Simulation summary

MnPF (space group P-1) by DFT-r2SCAN → energy above hull 202 meV/atom, cohesive energy 3.96 eV/atom, density 3.64 g/cm³
Zr3Rh2IrAl3 (space group P-62m) by DFT-r2SCAN → resistivity times mean free path along worst axis 22.8 ×10⁻¹⁶ Ω m²
Ta2PdTe5 (space group Cmcm) by r²SCAN+rVV10 → interband ε2 (3 eV) 9.7, interband ε2 (5 eV) 8.5
KPaCl6 (space group C2/m) by r²SCAN+rVV10 → volume 30.9 Å³/atom